At the r²SCAN level, a Zn atom (bonded to 4 O; 3.51 Å from the defect) at interstitial H (charge -1; as a hydroxyl; nearest metals Zn at 2.3 Å, Zn at 2.3 Å, Ga at 2.4 Å, Zn at 2.4 Å and Zn at 2.6 Å) in amorphous Ga-Zn-O with Ga:Zn = 1:5 (remark: not checked against measurements; a learned potential made the glass; it may ionize in a larger cell; metals trap two of the electrons, and in HSE06 such forms are almost never as stable as charge +1; without the cell's charged background, about 0.2 eV higher per unit of positive charge; with the core hole its sign may differ) shows a ΔEB(Zn 1s, initial state) with respect to the pristine-film Zn average of -0.19 eV and a Zn 1s binding energy shift in the initial-state approximation, relative to the same atom without the defect of 0.03 eV. At the r²SCAN level, a Zn atom (bonded to 4 O; 3.82 Å from the defect) at an O vacancy holding two H (charge 0; as two H on metals; the missing O was bonded to 1 Ga and 3 Zn; nearest metals Zn at 2.0 Å, Ga at 2.2 Å, Zn at 2.3 Å, Zn at 2.3 Å and Ga at 3.3 Å) in amorphous Ga-Zn oxide (Ga:Zn = 1:2) (remark: not checked against measurements; a learned potential made the glass; with the core hole its sign may differ) shows a ΔEB(Zn 1s, initial state) with respect to the pristine-film Zn average of -0.03 eV and a Zn 1s binding energy shift in the initial-state approximation, relative to the same atom without the defect of 0.14 eV.